Simulation summary

Compound	Symmetry	System	Functional	Zero phonon line (hole capture at charge -2) [eV]	Relaxation energy (hole capture at charge -2) [eV]	Emission peak if radiative (hole capture at charge -2) [eV]	Emission width at 300 K (hole capture at charge -2) [eV]
Ag₄P₂S₇	C2/c	Sᵢ	r2SCAN with HSE06 band edges	1.76	0.51	1.25	0.39